Calculated properties

crystal, space group, system, functional, remark, result
isolated F adatom on the bare NiAl(110) surface, -, -, r²SCAN+rVV10, not checked against measurements, adsorption energy from the free atom (negative if bound) -4.657 eV
β-Si3N4(0001) with surface densities of 6.0 nm⁻² for OH and 6.0 nm⁻² for NH, -, "band of the bend of NH bonded to two Si (mixed with the torsion of OH bonded to Si; the lower in wavenumber of 2 such; one mode per cell) at the reacting site before the step O-H* + SiMe3(NMe2) → O-SiMe3* + HNMe2, 1.5 nm² cell", r²SCAN+rVV10, not checked against measurements, "infrared intensity (per cell, field normal to the surface) 4.9 km/mol"
amorphous indium gallium oxide with an atomic In:Ga ratio of 1:2, -, "O atom (bonded to 3 Ga; 3.75 Å from the defect) at interstitial H (charge -1; as a hydroxyl; nearest metals Ga at 2.4 Å, Ga at 2.6 Å, In at 2.7 Å, Ga at 2.9 Å and In at 2.9 Å)", DFT-r2SCAN, "not checked against measurements; a learned potential made the glass; metals trap two of the electrons, and in HSE06 such forms are almost never as stable as charge +1; includes a lasting rearrangement of the glass; without the cell's charged background, about 0.2 eV higher per unit of positive charge; with the core hole its sign may differ", initial-state O 1s binding-energy shift (relative to its element's mean in the defect-free film) 0.61 eV; initial-state O 1s binding-energy shift (relative to the same atom without the defect) 0.06 eV
the product complex of the gas-phase ligand exchange W(CH3)6 + AlCl3 → W(CH3)5Cl + Al(CH3)Cl2, -, singlet, PW6B95-D3(BJ)//ωB97X-D3(BJ), not checked against measurements, enthalpy at 298 K relative to the separated reactants -120.9 kJ/mol
antipolar o-HfO2 (Pbca) with 6.25% Ca cation substitution compensated by 3.12% vacancies on the O sublattice, -, "clamped to the polar phase's (111) plane at 0% biaxial strain, in its own lowest orientation, one quasi-random Hf30Ca2O62 cell", r²SCAN+rVV10, not checked against measurements, computed band gap (counting any defect levels) 4.2 eV
"In2O3(111) (bixbyite, clean surface)", -, "surface O atom (bonded to 2 In, and to Si of the adsorbate; 0.2 Å above the adsorbate-free surface's top heavy atom) beside reacted SiHCl3 (split into Cl2HSi (on O) and Cl (on In)), coverage 0.56 per nm²", PBEsol ΔSCF on r²SCAN+rVV10 geometries, "its lab check passed, but had no case like this; other products may be lower", "core-level O 1s binding energy (from the vacuum level of the adsorbate-free surface, calibrated to one measured line) 536.81 eV; core-level O 1s binding-energy shift (relative to the substrate's own line) 1.70 eV"
(110) surface of silicon with every outermost atom terminated by a single fluorine atom, -, "etch step F2(g) → F (on a further Si) + F (on the site's neighbour Si), with the surface's Si-Si parted (the first reaction of F2 near the Si-Si chain bond of (*Si)(*SiF)2SiF), 1.25 nm² cell", transition-state theory on RPBE//r²SCAN+rVV10, r2SCAN+rVV10 missed its lab check on barriers; a lower path may exist; another bond may react more easily, "log10 of the rate of crossing the barrier in s⁻¹ (from the gas at 1 Torr, per free site, 25 °C) -2.0; log10 of the rate of crossing the barrier in s⁻¹ (from the gas at 1 Torr, per free site, 250 °C) 0.4; log10 of the rate of crossing the barrier in s⁻¹ (from the gas at 1 Torr, per free site, 600 °C) 1.9"
Zn on Ti's site in amorphous Ru50Ti50, -, mean over sites, DFT-r2SCAN, not checked against measurements; a learned potential made the glass; only 1 site gave a value, substitution energy (against bulk Zn and bulk Ti) 0.69 eV
a free-standing (001) film of 6 cation layers cut from monoclinic (P21/c) Hf0.5Zr0.5O2, -, "Hf and Zr in alternate planes, 2×1 cell, bare, doped with 1 Si for Hf per 53 Å² cell, dopants in the outermost cation layer at the face with the lower vacuum level before doping", r²SCAN+rVV10, not checked against measurements; includes a lasting rearrangement of the host; the k-mesh can miss a band edge, ionisation energy (face with the higher vacuum level before doping) 7.46 eV; ionisation energy (face with the lower vacuum level before doping) 7.77 eV; electron affinity (face with the higher vacuum level before doping) 3.71 eV; electron affinity (face with the lower vacuum level before doping) 4.02 eV; computed band gap (counting any surface states) 3.8 eV
SiO2/4H-SiC(11-20) stack, -, C atom (bonded to 3 Si at 1.75 to 1.78 Å; 2.9 Å from the defect's centre; 1.0 Å into the 4H-SiC from the interface) at a C vacancy (charge 0; 2.2 Å into the 4H-SiC from the interface) in a stack, r²SCAN ΔSCF on HSE06 geometries, atoms' shifts narrowly missed their lab check; one small model of the interface; atoms move off their sites, core-level C 1s binding-energy shift (relative to the mean line inside the 4H-SiC without the defect) -1.96 eV
amorphous HfO2 between TiN(001) electrodes, -, added O atom (bonded to 2 Hf at 1.95 to 2.03 Å and 1 Ti at 2.01 Å; 1.9 Å into the amorphous HfO2 from the electrode's outer plane) at interstitial O (1.9 Å into the amorphous HfO2 from the electrode's outer plane) in a stack, r²SCAN ΔSCF, "atoms' shifts narrowly missed their lab check; one small model of the interface; the stack has a lower, rebuilt form; includes a wider rearrangement of the stack; atoms move off their sites; the oxide's binding energies are probably too high", "core-level O 1s binding energy (from the Fermi level, calibrated to one measured line) 530.83 eV"
α-quartz silica, -, "K_i-C_O associate, charge +1, spin 1, about C1 symmetry, nucleus: O with 2 Si at 1.62 to 1.63 Å and 1 K at 3.21 Å, 2.74 Å from the atom with the most spin", DFT-HSE06, -, net p spin on the atom (in its PAW sphere) 0.018 electrons
amorphous ZrO2 film on amorphous Al2O3, -, Zr atom (bonded to 6 O at 1.94 to 2.64 Å; 2.1 Å from the defect's centre; 4.6 Å into the amorphous ZrO2 from the interface) at an O vacancy (charge +1; spin moment 1 μB; 5.7 Å into the amorphous ZrO2 from the interface) in a stack, HSE06 ΔSCF, "atoms' shifts narrowly missed their lab check; one small model of the interface; the mean of any spin-split line; includes a move of the unpaired electrons, which photoemission may not show", core-level Zr 3d binding-energy shift (relative to the same atom without the defect) -0.42 eV
amorphous gallium zinc oxide with an atomic Ga:Zn ratio of 2:1, -, "Zn atom (bonded to 3 O and 1 H; to 4 O without the defect; 2.06 Å from the defect) at an O vacancy holding one H (charge +1; as H on metal; the missing O was bonded to 2 Ga and 1 Zn; nearest metals Ga at 1.8 Å, Zn at 2.1 Å, Ga at 2.7 Å, Ga at 3.6 Å and Ga at 3.6 Å)", DFT-r2SCAN, "not checked against measurements; a learned potential made the glass; without the cell's charged background, about 0.2 eV higher per unit of positive charge; with the core hole its sign may differ", initial-state Zn 1s binding-energy shift (relative to its element's mean in the defect-free film) 0.08 eV; initial-state Zn 1s binding-energy shift (relative to the same atom without the defect) 0.71 eV
SiH2(OH)–SbH2 cluster model of Sb-doped silicon with its Si–Sb bond cleaved by NH2O⁻ in aqueous solution, -, "3 further explicit waters, etchant at 1 mol/L, associative path", DLPNO-CCSD(T)/CBS//B3LYP-D4 plus ωB97M-V/SMD solvation, this method missed its lab check, "Gibbs energy barrier at 25 °C (largest rise from the reactants or any minimum reached first) 40.6 kJ/mol; log10 of the Eyring rate per bond in s⁻¹ (25 °C, 1 mol/L of etchant) 5.7"
ζ-niobium pentoxide, -, Bi_Nb defect, DFT-r2SCAN, -, "distance from the Bi atom to its nearest neighbour, O (charge +1) 2.05 Å; displacement of the Bi atom from the lattice site (charge +1) 0.15 Å; distance from the Bi atom to its nearest neighbour, O (charge 0) 2.02 Å; displacement of the Bi atom from the lattice site (charge 0) 0.08 Å; distance from the Bi atom to its nearest neighbour, O (charge -2) 2.14 Å; displacement of the Bi atom from the lattice site (charge -2) 0.10 Å"
Cu, Fm-3m, "free-standing 3.1 nm thick (111) film, 15 atomic layers, with 9 O atoms/nm² adsorbed in an ordered layer on the top face", PBEsol on rescaled r²SCAN geometries, not checked against measurements, "adsorption energy per O atom (against ½ O2, negative if bound, without zero-point energy) -1.14 eV"
O vacancy in the vicinity of the a-HfO2/a-La2O3 interface, -, "4.1 Å into the amorphous HfO2 from interface 2, at a site bonded to 3 Hf", DFT-r2SCAN, one site in one model; the same calculation in HSE06 missed its lab check, effective correlation energy U (charge 0) 0.99 eV; effective correlation energy U (charge -1) -0.02 eV
Mg3CdTe4, P-43m, "Sb on Mg's site, an ordered alloy", r²SCAN+rVV10, -, "distance from the Sb atom to its nearest neighbour, Te (charge 0) 2.98 Å; displacement of the Sb atom from the lattice site (charge 0) 0.88 Å; distance from the Sb atom to its nearest neighbour, Te (charge -1) 3.00 Å; displacement of the Sb atom from the lattice site (charge -1) 1.11 Å"
clean Rh(111), -, "ordered monolayer of the carboxylic acid C8H8O2 (R-COOH → RCOO* + ½ H2, R = benzyl)", optB88-vdW on rev-vdW-DF2 geometries, this kind of calculation missed its lab check, "packing density with the lowest energy per molecule (out of 3.22, 4.02 and 4.6) 4.02 molecules/nm²"
BN, F-43m, "Mg on B's site next to interstitial H, charge -2, Cs symmetry", DFT-r2SCAN, -, bond length H-B (at the defect) 1.159 Å; net spin moment 0 μB
the gas-phase ligand exchange TiH2Cl2 + BH3 → TiH3Cl + BH2Cl, -, -, collision-limit rate theory on ωB97M-V//ωB97X-D3(BJ), "not checked against measurements; no saddle was found, and the real rate may be far lower; the pair may be trapped as a complex", "log10 of an upper bound on the reaction probability per collision (100 °C, high-pressure limit) -14.2; log10 of an upper bound on the reaction probability per collision (200 °C, high-pressure limit) -11.1; log10 of an upper bound on the reaction probability per collision (300 °C, high-pressure limit) -9.1; log10 of an upper bound on the reaction probability per collision (400 °C, high-pressure limit) -7.7"
2H-MoS2, P63/mmc, Sn on Mo's site, DFT-HSE06, -, transition level below conduction band (-1/-2) 0.41 eV
alpha-Al2O3, R-3c, "Pt on Al's site, charge -3, Pt relaxed off the site", DFT-PBEsol, -, distance from Pt to O (the nearest O among the neighbors of Pt and of its starting site) 1.95 Å; stretching force constant between Pt and O (the nearest O among the neighbors of Pt and of its starting site) 21.3 eV/Å²; distance from Pt to O (the 2nd nearest O among the neighbors of Pt and of its starting site) 1.98 Å; stretching force constant between Pt and O (the 2nd nearest O among the neighbors of Pt and of its starting site) 19.1 eV/Å²; distance from Pt to O (the 3rd nearest O among the neighbors of Pt and of its starting site) 2.34 Å; stretching force constant between Pt and O (the 3rd nearest O among the neighbors of Pt and of its starting site) 4.0 eV/Å²